Calculated properties

HSE06 predicts that a pair made of C at a substitutional site and Bi at a substitutional site in diamond-cubic germanium (C_3v configuration in the +1 charge state, lattice constants fixed at measured values) has a ⟨d(C–Ge)⟩ (defect C, 3 neighbors, 64-site cell, 1 k-point) of 2.077 Å. r2SCAN predicts that V_Ga near the interface of SiO2 on polar GaN surfaces (1.2 Å into the GaN from interface 2 (N-face (000-1) GaN against SiO2), site bonded to 4 N) (remark: one site in one model; includes a wider rearrangement of the stack; not converged with the cell's size; the same calculation in HSE06 missed its lab check) has an effective correlation energy U (negative for negative-U behavior), charge state +2 of 0.41 eV and an effective correlation energy U (negative for negative-U behavior), charge state +1 of 0.17 eV. r2SCAN+rVV10 on rescaled r2SCAN geometries gives interstitial Br diffusion in ruthenium aluminide (Pm-3m, no. 221) (remark: not checked against measurements; the small cell strains the interstitial, raising its energy; the small cell strains the saddle, raising its energy) a classical energy barrier to three-dimensional migration (no ZPE) of 0.85 eV and a 3D diffusion barrier with r2SCAN zero-point correction of 0.83 eV. HSE06 on r2SCAN geometries predicts that a Ga atom (bonded to 4 O; 3.19 Å from the defect) at an O vacancy with one H 2.8 Å away (charge -1; as H on metal; the missing O was bonded to 3 Ga; the metals nearest to the vacant site are Ga at 1.5 Å, Ga at 1.7 Å, Ga at 2.2 Å, Ga at 3.2 Å and Ga at 3.3 Å) in amorphous indium gallium oxide with an atomic In:Ga ratio of 1:5 (remark: such values missed their lab check; a learned potential made the glass; metals trap two of the electrons, and in HSE06 such forms are almost never as stable as charge +1) has a nuclear quadrupole coupling constant C_Q of ⁷¹Ga of -16.6 MHz. r2SCAN predicts that an O atom (bonded to 2 In and 1 Ga; 2.47 Å from the defect) at an O vacancy (charge +2; the missing O was bonded to 2 In and 1 Ga; nearest metals In at 2.2 Å, In at 2.3 Å, Ga at 2.8 Å, Ga at 3.3 Å and Ga at 3.5 Å) in amorphous indium gallium oxide with an atomic In:Ga ratio of 1:2 (remark: such values missed their lab check; a learned potential made the glass; includes a lasting rearrangement of the glass) has a ¹⁷O quadrupole coupling C_Q (eQV_zz/h) of 6.63 MHz and an electric field gradient asymmetry parameter of 0.46. r2SCAN gives Cr on the Al site in wurtzite aluminum nitride (M_tot = 2 μ_B at q = +1, M_tot = 3 μ_B at q = 0) a ΔQ (+1/0) of 1.03 amu^½ Å and a ΔR_max between charge states +1 and 0 of 0.14 Å. LAK on r2SCAN geometries gives an O atom (bonded to 3 In and 1 Zn; to 4 In and 1 Zn without the defect; 2.87 Å from the defect) at an O vacancy holding one H (charge -1; as H on metal; the missing O was bonded to 4 In; nearest metals In at 1.6 Å, In at 2.0 Å, In at 2.3 Å, In at 2.7 Å and In at 3.8 Å) in non-crystalline In–Ga–Zn oxide with [In]:[Ga]:[Zn] = 4:1:1 (remark: such values missed their lab check; a learned potential made the glass; it may ionize in a larger cell; metals trap two of the electrons, and in HSE06 such forms are almost never as stable as charge +1) a ¹⁷O quadrupole coupling C_Q (eQV_zz/h) of 0.45 MHz. r2SCAN predicts that an O atom (bonded to 2 In and 2 Zn at 2.00 to 2.16 Å) in amorphous indium zinc oxide with an atomic In:Zn ratio of 2:1 (quenched structure 8, no defects) (remark: such values missed their lab check; a learned potential made the glass) has a ¹⁷O quadrupole coupling C_Q (eQV_zz/h) of -3.50 MHz and an electric field gradient asymmetry parameter of 0.54. r2SCAN+rVV10 gives the removal of one surface atom as NH3(g) on 1.3 nm⁻² HF adsorbed on β-Si3N4(0001) with 6.0 nm⁻² NH2 and 6.0 nm⁻² NH (1.50 nm² slab cell) (remark: not checked against measurements; an upper bound) a lowest-energy removal cost among the sites examined, any ligands taken off the surface of 0.33 eV. LAK on r2SCAN geometries gives Al-doped MgZnO2 (Pmc2₁), 6.25% Al_Mg, 1.3×10²¹ cm⁻³ (chemically ordered alloy, periodic neutral impurities, r2SCAN lattice of the undoped host, spin-orbit coupling neglected) (remark: the same calculation in HSE06 missed its lab check) a calculated energy gap change of the dopant-free host with an equal number of excess electrons in a homogeneous neutralizing background of -0.011 eV, an optical band gap widening (undoped host, same electron concentration, jellium background) of 1.085 eV, an optical mass m_opt with the donors replaced by host atoms and jellium at the same free-electron count of 0.504 m_e and an unscreened plasma energy Ep of the undoped host with an equal conduction-electron density on a uniform positive background of 1.90 eV. HSE06 on r2SCAN geometries gives an O atom (bonded to 1 In and 2 Zn at 1.94 to 2.06 Å) in non-crystalline In–Ga–Zn oxide with [In]:[Ga]:[Zn] = 2:1:3 (quenched structure 4, no defects) (remark: such values missed their lab check; a learned potential made the glass) a ¹⁷O quadrupole coupling C_Q (eQV_zz/h) of -3.70 MHz. r2SCAN+rVV10 gives the etch step (*O)SiF3 + HF(g) → *OH + SiF4(g) (HF breaking the last Si-O back bond; once the site has reacted with 3 HF) on bare α-quartz SiO2(0001), closed by siloxane bridges (1.44 nm² cell) a ZPE correction to Ea (adsorbed state → TS) of -0.08 eV, a ZPE correction to ETS (referenced to the separated reactants) of 0.00 eV, a change in zero-point energy upon adsorption, before reaction of 0.08 eV and a ZPVE term in ΔEr (sep. reactants → sep. products) of 0.07 eV. RPBE//rev-vdW-DF2 predicts that Ir(cyclo[CCH2CH2CHCHCH2CH2CH])(EtCp)* on Ir(100) (remark: the same calculation in rev-vdW-DF2 missed its lab check; an adsorbate's ring lies on the surface, and has nearly left its metal) has a formation energy referenced to solid Ir and gas-phase CH4 and H2 of 16.58 eV. PBEsol ΔSCF on r2SCAN+rVV10 geometries gives a surface Ti atom (bonded to 5 O, and to Cl of the adsorbate; 0.8 Å below the adsorbate-free surface's top heavy atom; one of 2 alike) beside intact adsorbed SiH2Cl2 on bare anatase TiO2(101) (coverage 0.86 per nm²) (remark: its lab check passed, but had no case like this; its calibration, in a metal, may not carry over; at best metastable, as a reacted form is lower; less sure for a transition metal in a compound) a Ti 2p3/2 BE (vs. E_vac of the adsorbate-free surface, one-point calibration to experiment) of 462.88 eV. PBEsol on HSE06 geometries gives a pair made of a vacancy on the Mg sublattice and Sc on the Mg site in rocksalt magnesium oxide (charge +1, spin 1, about C2v symmetry, nucleus: Mg with 6 O at 2.06 to 2.12 Å, 2.12 Å from the atom with the most spin) (remark: HSE06, which gave the structure, may spread the hole too far) an e²qQ/h for ²⁵Mg of -0.52 MHz and an atomic spin population (Voronoi partitioning) of -0.006 electrons. r2SCAN on r2SCAN+rVV10 geometries predicts that intact adsorbed HF on uncovered (110) face of tungsten (θ = 0.88 nm⁻²) (remark: at best metastable, as a reacted form is lower) has a surface work function in the presence of the adsorbate of 4.83 eV. r2SCAN on r2SCAN+rVV10 geometries gives the reaction Si-O + HBr → Si-Br + H-O of one molecule with one Si-O bond in fluorosilicate glass (SiOF) with 7% F (modelled as Si36F8O68) (at one 1.59 Å bond picked as typical, with the attacked Si bonded to 1 F and 3 O, and the leaving O to 2 Si at an angle of 153° to the bond) (remark: barely checked against measurements; the glass is a bond-switching model; probably about 0.2 eV too low, to judge by coupled cluster on molecules; the attacked bond doesn't fully break) a saddle-point energy (isolated molecule + pristine glass taken as zero) of 2.00 eV and a barrier height from the molecule's lowest-energy configuration adjacent to the bond of 1.92 eV. LAK on r2SCAN geometries gives an O atom (bonded to 1 In, 1 Ga and 1 Zn; to 2 In, 1 Ga and 1 Zn without the defect; 1.78 Å from the defect) at interstitial H (charge -1; as a hydroxyl; nearest metals Zn at 2.5 Å, Zn at 2.6 Å, In at 2.7 Å, In at 2.8 Å and In at 3.1 Å) in amorphous In-Ga-Zn oxide (In:Ga:Zn = 1:3:6) (remark: such values missed their lab check; a learned potential made the glass; metals trap two of the electrons, and in HSE06 such forms are almost never as stable as charge +1) a ¹⁷O quadrupole coupling C_Q (eQV_zz/h) of 3.60 MHz. DLPNO-CCSD(T)/CBS//B3LYP-D4 plus ωB97M-V/SMD solvation gives the formation of Ge(OH)3(NH2) and GeF3(OH) from H2O and Ge(OH)3(NHGeF3) in aqueous solution (in pure water, 1 M undissociated molecules, continuum solvation only) (remark: checked against only a few measurements) a ΔrG(25 °C) of -5.9 kJ/mol. harmonic transition-state theory on optB88-vdW//rev-vdW-DF2 predicts that SiHI3* → SiHI2* + I* on the Mo/Si-terminated (110) surface of tetragonal MoSi2 (remark: the same calculation in rev-vdW-DF2 missed its lab check on barriers; it probably has a faster way to split; further bonds break past the saddle) has a 200 °C forward rate constant, log10(k/s⁻¹) of 9.3, a 300 °C forward rate constant, log10(k/s⁻¹) of 9.9, a 400 °C forward rate constant, log10(k/s⁻¹) of 10.3, a log10 of the site-normalized backward rate constant in s⁻¹ at unit coverages, 300 °C of 4.4 and a log10 of the reaction probability per incident gas molecule at 300 °C of 0.0. r2SCAN predicts that a missing gallium atom with added H near the interface of amorphous HfO2 on amorphous InGaZnO4 (depth in a-InGaZnO4 = 1.0 Å, relative to interface 1) (remark: one site in one model; one charge is only metastable; the glass itself may hold the carrier; includes a wider rearrangement of the stack; an unsure charge correction; its depth differs with its charge; the same calculation in HSE06 missed its lab check) has a Fermi level above the amorphous InGaZnO4 VBM at which charge states +2 and +1 have equal formation energy of -0.04 eV. r2SCAN predicts that an In atom (with a share of the trapped electrons; neighbours O at 2.13, 2.20, 2.24, 2.39 and 2.42 Å; nearest metal Zn at 2.60 Å; 3.0 Å from the defect) at interstitial H (charge -1; as a hydroxyl; nearest metals Zn at 2.5 Å, Zn at 2.5 Å, Zn at 2.6 Å, Zn at 2.7 Å and In at 2.9 Å) in amorphous indium zinc oxide with an atomic In:Zn ratio of 1:5 (remark: not checked against measurements; a learned potential made the glass; it may ionize in a larger cell; metals trap two of the electrons, and in HSE06 such forms are almost never as stable as charge +1; includes a lasting rearrangement of the glass; without the cell's charged background, about 0.2 eV higher per unit of positive charge; with the core hole its sign may differ) has an initial-state ΔBE(In 1s) vs. the In mean in the defect-free film of 0.13 eV and an initial-state In 1s core-level binding energy shift relative to the same atom in the defect-free structure of -0.07 eV. r2SCAN ΔSCF gives vanadium on the Ge site in rutile germanium dioxide (P4_2/mnm, no. 136) (charge +1, atom: O with 1 V at 1.85 Å and 2 Ge at 1.92 to 1.95 Å, 1.9 Å from the defect) (remark: such values missed their lab check; less sure, as charge may have moved towards the hole) a ΔBE(O 1s) vs. defect-free bulk of 0.15 eV and a core-hole screening component of the oxygen 1s XPS chemical shift vs. the defect-free crystal of -0.66 eV. ωB97M-V/SMD//B3LYP-D4 predicts that the third transition state in the aqueous cleavage of the Hf-O bond of Hf(OH)3-OY(OH)2(H2O) (a cluster model of doped or mixed HfO2) by H2O2 (keeping its O-O bond) (3 further explicit waters, etchant at 1 mol/L, a path on which the metal first binds the new group; at this point: Hf-O breaks) has a Wiberg bond order (WBO) of the hafnium–oxygen bond to the leaving group of 0.06, a net atomic charge of the hafnium centre from intrinsic atomic orbitals of 1.70 e and a net atomic charge of the leaving O from IAO population analysis of -0.85 e. PBEsol on HSE06 geometries gives vanadium (V, which isn't a vacancy) on Si's site in Si2N2O (Cmc21) (charge -1, spin 1, about C1 symmetry, nucleus: Si with 1 O at 1.64 Å and 3 N at 1.67 to 1.74 Å, 3.2 Å from the atom with the most spin) (remark: the isotropic part lacks core polarization) an A_iso(²⁹Si) of -17.0 MHz and a silicon-29 dipolar hyperfine coupling constant (A∥ − A_iso)/2 of -0.81 MHz. LAK with a full core hole on r2SCAN geometries gives an O atom (of a hydroxyl; neighbours In at 2.26 Å (which has 5 O), In at 2.27 Å (6 O), In at 2.37 Å (6 O); H at 0.978 Å; 0.98 Å from the defect) at interstitial H (charge +1; as a hydroxyl; nearest metals In at 2.6 Å, In at 2.7 Å, In at 2.7 Å, In at 2.8 Å and In at 2.9 Å) in amorphous indium zinc oxide with an atomic In:Zn ratio of 1:1 (smeared by 1 eV, energy axis anchored to the peak position measured for ZnO) (remark: not checked against measurements; a learned potential made the glass) an O K-edge XAS peak cross-section (1st of 2 peaks) of 1.20 Mb and a X-ray absorption cross-section σ at the 2nd of 2 O K-edge peaks of 0.94 Mb. PBE0-D3(BJ)//ωB97X-D3(BJ) gives the reactant complex (RC) of the protolysis RuCl4(g) + HCOOH(g) → Ru(HCOO)Cl3(g) + HCl(g) (spin-zero state) (remark: not checked against measurements; a ground state's spin is unsure) a H(298 K) − ΣH(free reactants, 298 K) of -50.6 kJ/mol. binary-encounter-Bethe (BEB) theory on G0W0 levels//ωB97X-D3(BJ) predicts that gaseous Mo(PF3)5 (name: pentakis(trifluorophosphine)molybdenum) (remark: not checked against measurements) has a Maxwellian electron-impact ionization rate coefficient at Te = 2 eV of 6.2e-16 m³/s, a Maxwellian electron-impact ionization rate coefficient at Te = 3 eV of 4.5e-15 m³/s, a Maxwellian electron-impact ionization rate coefficient at Te = 5 eV of 3e-14 m³/s and a Maxwellian electron-impact ionization rate coefficient at Te = 10 eV of 1.8e-13 m³/s. PBEsol predicts that NbP (I41md) (NbAs-type structure, in tension along [001], other stresses relaxed) has a true tensile stress at 15% strain of 23.7 GPa, a true tensile stress at 17.5% strain of 26.7 GPa, a true tensile stress at 20% strain of 29.3 GPa, a true tensile stress at 22.5% strain of 31.6 GPa, a true tensile stress at 25% strain of 33.6 GPa and a true tensile stress at 27.5% strain of 35.2 GPa. rev-vdW-DF2//r2SCAN+rVV10 predicts that initially bare NbN(100), after replacing 2.6 N per nm² by 3 F each (0.78 nm² cell) has a vacuum level relative to the Fermi level of 6.31 eV and a ΔΦ relative to the unmodified surface of 2.76 eV. r2SCAN with half a core hole gives the mean spectrum of 8 random O atoms in non-crystalline In–Ga–Zn oxide with [In]:[Ga]:[Zn] = 4:2:3 (pristine, quenched model 5, 1 eV broadening, energies calibrated against the measured ZnO peak) (remark: such values missed their lab check; a learned potential made the glass) a rising-edge energy at 0.25 Mb in the O K-edge absorption spectrum of 531.94 eV, a spectral centroid Ec of the oxygen K-edge absorption in the range 528 to 548 eV of 538.78 eV, an energy of the 1st of 2 peaks in the oxygen K-edge X-ray absorption spectrum of 536.1 eV and a hν at the 2nd of 2 O K-edge absorption maxima of 538.6 eV. ωB97M-V/SMD//B3LYP-D4 gives Si-O bond cleavage in Si(CH2CH2CF3)(OH)2-OSiH3 by OH⁻ in water (cluster model of a low-k film or silane monolayer) (extra explicit waters: 3, etchant: 1 M, mechanism: associative) (remark: this method missed its lab check) a ΔG‡ component at 25 °C from the electronic energy in vacuum of 53.7 kJ/mol, a continuum solvation term of the activation Gibbs energy ΔG‡ at 25 °C of -2.7 kJ/mol, a zero-point correction to the Gibbs free energy barrier at 25 °C of -3.5 kJ/mol, a thermal enthalpy part of the Gibbs energy barrier at 25 °C of -1.3 kJ/mol and a −TΔ‡S (25 °C) of 3.6 kJ/mol.